DFT results

When a freestanding [2-1-10]-oriented nanowire, 1.27 nm in diameter, of Co in P6_3/mmc (30 atoms per repeat) is calculated with r2SCAN on rescaled PBEsol geometries (remark: this method missed its lab check on elements' work functions), the Φ is 4.59 eV. We ran rev-vdW-DF2 on an adlayer of CH3O on Ir(211) (1.09 nm² cell) and found that its φ (coverage 5.5 nm⁻²) is 3.83 eV, its mean net charge per adsorbate from Bader analysis, coverage 5.5 per nm² is -0.42 e, its φ (coverage 7.3 nm⁻²) is 3.82 eV, its mean net charge per adsorbate from Bader analysis, coverage 7.3 per nm² is -0.42 e, its φ (coverage 8.2 nm⁻²) is 3.82 eV and its mean net charge per adsorbate from Bader analysis, coverage 8.2 per nm² is -0.42 e. When a free-standing 2.11 nm diameter [111] nanowire of Mo in Im-3m (61 atoms per repeat) is calculated with r²SCAN (remark: this method missed its lab check on elements' work functions), the Φ is 4.43 eV. When an adlayer of acac on the Al/Sc-terminated Al3Sc(111) surface (1.16 nm² cell, acac: acetylacetonate) is calculated with rev-vdW-DF2 (remark: the surface itself rearranges), the φ (coverage 3.4 nm⁻²) is 2.78 eV and the mean net charge per adsorbate from Bader analysis, coverage 3.4 per nm² is -1.68 e.